First-principles data

formula; symmetry; theory; result
Ni2PtAu9; C2/m; PBEsol; "avg. distance from Pt to its 12 NNs 2.776 Å; avg. distance from Ni to its 12 NNs 2.762 Å"
Pd3Pt3Ag2; P2/m; r2SCAN; "avg. distance from Pt to its 12 NNs 2.795 Å; avg. distance from Pd to its 12 NNs 2.793 Å"
Pd5PtAg2; Immm; r2SCAN; avg. distance from Pt to its 12 NNs 2.794 Å
Ir2CuPtAl4; C222; r2SCAN; avg. distance from Pt to its 12 NNs 2.714 Å